DFT results

- rock-salt lead monotelluride: GFN1-xTB (tight binding) G_H 49.96 GPa, VRH Young's modulus 128.1 GPa, elastic stiffness c11 321.9 GPa, elastic stiffness c12 -14.20 GPa, elastic stiffness c44 15.04 GPa, ν_VRH 0.282 [measured: shear modulus = 21.1 GPa (rock salt, ultrasonic sound velocity), Young's modulus = 54.1 GPa (300 K, ultrasonic pulse-echo), C11 = 107.95 GPa (single crystal, 303.2 K), C12 = 7.64 GPa (altaite, 298 K), C44 = 13.43 GPa (altaite, 298 K), Poisson's ratio = 0.26]